Simulation summary

[r2SCAN] LaTbNi4Sb4 (P4mm): density = 8.58 g/cm³, energy above competing phases = 48 meV/atom, states at Fermi level = 0.39 per eV per atom